* tetragonal Ru7Ge2Si5 in No. 123: DFT (PBEsol) bulk modulus B 265 GPa
* tetragonal LaRhP in No. 109, Y_La defect, 1-in-10 replacement: HSE06 hybrid DFT substitution energy E_sub 0.0 eV
* tetragonal V8Ru in No. 139, (101) slab, thickness t = 11.2 Å: N12 DOS near EF (about ±0.2 eV) 1.294 states/eV per atom
* trigonal Y2Ge in No. 157, v_Ge[0] defect (site 2 of 2), supercell size: 27 atoms: r2SCAN meta-GGA DOS near EF (about ±0.4 eV) 1.149 states/eV per atom
* Pt2Si in I4/mmm: r2SCAN meta-GGA DOS near EF (about ±0.4 eV) 0.264 states/eV per atom
* orthorhombic AuCu5Zn2 in No. 55: HSE06 hybrid DFT DOS near EF (about ±0.4 eV) 0.215 states/eV per atom
* monoclinic Cd2HgSeTe2 in No. 5, Sb_Te defect, 1-in-8 replacement: PET-MAD-S 1.6 (machine-learned potential) substitution energy E_sub 1.0 eV
* Ca2AuO2Br in R-3m, (11-20) surface, 7.5 Å film: HSE06 hybrid DFT CBM depth below vacuum 1.5 eV
* Y2PdAuAl4 in Pm: BEEF-vdW DOS near EF (about ±0.4 eV) 0.320 states/eV per atom
* monoclinic Ca4MnHgO6 in No. 12: TASK highest spin moment of any atom 4.581 Bohr magnetons
* tetragonal Ti4CoCu3 in No. 107, (100) slab, thickness t = 10.7 Å: DFT (PBEsol) surface energy γ 2.0 J m⁻²
* tetragonal Hf5Fe4Pd in No. 123: DFT (PBEsol) softest optical mode frequency at q = 0 (negative if unstable) 39.39 cm⁻¹